Calculated properties

Q: What does PBEsol+DMFT at 600 K with a fixed double counting give for KCo2Te2 (space group Cmmm) (double counting: fixed, kelvin: 600)?
A: The average long-lived magnetic moment of the Co atoms from DMFT is 1.30 μB.